{"compound": "indium(III) chloride (InCl3)", "system": "2D sheet", "method": "PBEsol", "average in-plane Young's modulus Y2D [N/m]": 17.51}